* the reaction MoH2Cp2* + H* → MoH2(Cp)* + CpH* on Mo(110) precovered with 11.4 H per nm², 1.75 nm² cell: rev-vdW-DF2 (remark: the barrier may be far too high, as the path may not begin at the reactant's lowest pose; the barrier may be too low, as DFT didn't follow the whole path; DFT didn't follow the whole path) stretched Mo-C bond length in the TS geometry (bond breaking) 2.49 angstrom, d_TS(C-H), forming bond 1.55 angstrom, magnitude of the imaginary vibrational wavenumber at the saddle point, slab kept rigid 597 1/cm, net atomic Bader charges summed over the adsorbate in the transition state -1.32 e, ΔZPE‡ (forward) -0.03 eV